DFT results

formula & theory & calculated band gap E$_g$ of the bottom layer [eV] & calculated band gap E$_g$ of the top layer [eV] \\
\hline
1L-SnSb$_2$Te$_4$/1L-InSe & HSE06 with r2SCAN's spin-orbit shift & 2.388 & 0.585 \\
1L-WSTe/1L-HfNBr & HSE06 with r2SCAN's spin-orbit shift & 2.972 & 1.649 \\
1L-phosphorene/1L-WS$_2$ & HSE06 with r2SCAN's spin-orbit shift & 2.044 & 1.554 \\
1L-ZrS$_3$/1L-GaSe & HSE06 with r2SCAN's spin-orbit shift & 2.983 & 2.013 \\
InSe on Mo0.25W0.75Te2 & HSE06 with r2SCAN's spin-orbit shift & 1.223 & 2.388 \\
Mo0.25W0.75Se2 on HfS2 & HSE06 with r2SCAN's spin-orbit shift & 2.007 & 1.741 \\
1L-MoTe$_2$/1L-PtS$_2$ & HSE06 with r2SCAN's spin-orbit shift & 2.621 & 1.367 \\
1L-GaS/1L-GaTe & HSE06 with r2SCAN's spin-orbit shift & 2.105 & 3.297 \\
1L-PtTeSe/1L-WSSe & HSE06 with r2SCAN's spin-orbit shift & 1.904 & 1.131 \\
GeS on PtSTe & HSE06 with r2SCAN's spin-orbit shift & 1.230 & 2.380 \\
Mo0.5W0.5S2 on WSe2 & HSE06 with r2SCAN's spin-orbit shift & 1.720 & 2.051 \\
1L-SiH/1L-PdSe$_2$ & HSE06 with r2SCAN's spin-orbit shift & 2.252 & 2.907 \\
1L-ZrSeS/1L-HfS$_2$ & HSE06 with r2SCAN's spin-orbit shift & 2.007 & 1.376 \\
1L-PdS$_2$/1L-CdI$_2$ & HSE06 with r2SCAN's spin-orbit shift & 3.116 & 2.214 \\
1L-PtTeSe/1L-GaS & HSE06 with r2SCAN's spin-orbit shift & 3.297 & 1.131 \\
1L-GeI$_2$/1L-HfSe$_3$ & HSE06 with r2SCAN's spin-orbit shift & 1.053 & 2.665 \\
MoTeS on MoSSe & HSE06 with r2SCAN's spin-orbit shift & 1.938 & 1.490 \\
1L-HfNI/1L-HfS$_2$ & HSE06 with r2SCAN's spin-orbit shift & 2.007 & 1.367 \\
1L-PtSeTe/1L-WS$_2$ & HSE06 with r2SCAN's spin-orbit shift & 2.044 & 1.131 \\
1L-WTeS/1L-WSSe & HSE06 with r2SCAN's spin-orbit shift & 1.904 & 1.649 \\
1L-Mo$_x$W$_{1-x}$Se$_2$ (x = 0.5)/1L-MoSe$_2$ & HSE06 with r2SCAN's spin-orbit shift & 1.795 & 1.759 \\
1L-MoSTe/1L-PdSe$_2$ & HSE06 with r2SCAN's spin-orbit shift & 2.252 & 1.490 \\
1L-MoTe$_2$/1L-Sb$_2$Te$_3$ & HSE06 with r2SCAN's spin-orbit shift & 0.718 & 1.367 \\
PtSeS on WS2 & HSE06 with r2SCAN's spin-orbit shift & 2.044 & 2.111 \\